a Si dangling bond (backed by two Si and one O) near the interface of HfSiO4 on Si(001), 0.6 Å into the Si from interface 2, the lower (001) face of Si against HfSiO4, total charge 0, reaction: Si-H → bare Si + H on a nearby anion by r²SCAN + harmonic transition-state theory (remark: one path at one site in one model; only H's modes are counted, with one too many at the saddle; no tunnelling; the same calculation in HSE06 missed its lab check) → kinetic isotope effect on the forward rate, hydrogen over deuterium (at 125 °C) 0.8, kinetic isotope effect on the forward rate, hydrogen over deuterium (at 400 °C) 0.9, kinetic isotope effect on the reverse rate, hydrogen over deuterium (at 125 °C) 1.6, kinetic isotope effect on the reverse rate, hydrogen over deuterium (at 400 °C) 1.3
near-interface N vacancy in HfO<sub>2</sub>/GaN(0001), 6.2 Å into the GaN from interface 2, the N face, (000-1), of GaN against HfO2, total charge +2, reaction: H in the N vacancy → the vacancy + H on a nearby anion by r²SCAN + harmonic transition-state theory (remark: one path at one site in one model; an end point may not be fully relaxed; a higher saddle may be missing; only H's modes are counted; no tunnelling; not checked against measurements) → kinetic isotope effect on the forward rate, hydrogen over deuterium (at 125 °C) 1.2, kinetic isotope effect on the forward rate, hydrogen over deuterium (at 400 °C) 1.3
an O vacancy near the interface of amorphous La2O3 on amorphous SiO2, 5.9 Å into the amorphous SiO2 from interface 1, total charge 0, reaction: Si-Si + H2 → Si-H + H-Si by r²SCAN + harmonic transition-state theory (remark: one path at one site in one model; only H's modes are counted; no tunnelling; not checked against measurements) → kinetic isotope effect on the forward rate, hydrogen over deuterium (at 125 °C) 1.6, kinetic isotope effect on the forward rate, hydrogen over deuterium (at 400 °C) 1.9, kinetic isotope effect on the reverse rate, hydrogen over deuterium (at 125 °C) 2.7, kinetic isotope effect on the reverse rate, hydrogen over deuterium (at 400 °C) 1.9
SiO<sub>2</sub> on (001) silicon (model 3), Si dangling bond (backed by three Si, a centre of the Pb family) near the interface, 0.9 Å into the Si from interface 1, total charge 0, reaction: Si-H + HCl → Si-Cl + H2 by r²SCAN + harmonic transition-state theory (remark: one path at one site in one model; only H's modes are counted; no tunnelling; not checked against measurements) → kinetic isotope effect on the forward rate, hydrogen over deuterium (at 125 °C) 2.1, kinetic isotope effect on the forward rate, hydrogen over deuterium (at 400 °C) 1.8, kinetic isotope effect on the reverse rate, hydrogen over deuterium (at 125 °C) 2.1, kinetic isotope effect on the reverse rate, hydrogen over deuterium (at 400 °C) 2.0
near-interface Ge dangling bond backed by three O, GeO<sub>2</sub> on Ge(001), 3.7 Å into the amorphous GeO2 from interface 2, total charge 0, reaction: Ge-H + HCl → Ge-Cl + H2 by r²SCAN + harmonic transition-state theory (remark: one path at one site in one model; an end point may not be fully relaxed; the reactants have a lower arrangement; only H's modes are counted; no tunnelling; not checked against measurements) → kinetic isotope effect on the forward rate, hydrogen over deuterium (at 125 °C) 2.6, kinetic isotope effect on the forward rate, hydrogen over deuterium (at 400 °C) 2.0
an O vacancy near the interface of SiO2 on Si0.75Ge0.25(001) strained to Si, 2.0 Å into the amorphous SiO2 from interface 1, total charge 0, reaction: Si-Si + HF → Si-F + H-Si by r²SCAN + harmonic transition-state theory (remark: one path at one site in one model; may include a change elsewhere in the stack; only H's modes are counted; no tunnelling; not checked against measurements) → kinetic isotope effect on the forward rate, hydrogen over deuterium (at 125 °C) 4.2, kinetic isotope effect on the forward rate, hydrogen over deuterium (at 400 °C) 2.5, kinetic isotope effect on the reverse rate, hydrogen over deuterium (at 125 °C) 2.4, kinetic isotope effect on the reverse rate, hydrogen over deuterium (at 400 °C) 1.8
ordinary Si-N bond near the interface of Si<sub>3</sub>N<sub>4</sub> with Si(001), 0.5 Å into the Si from interface 1, total charge 0, reaction: among the atoms of Si-N + HF, a step that breaks F-H and forms Si-F and N-H by r²SCAN + harmonic transition-state theory (remark: one path at one site in one model; a more direct path may be much lower; only H's modes are counted, with one too many at the saddle; no tunnelling; not checked against measurements) → kinetic isotope effect on the forward rate, hydrogen over deuterium (at 125 °C) 1.6, kinetic isotope effect on the forward rate, hydrogen over deuterium (at 400 °C) 1.3, kinetic isotope effect on the reverse rate, hydrogen over deuterium (at 125 °C) 2.2, kinetic isotope effect on the reverse rate, hydrogen over deuterium (at 400 °C) 1.5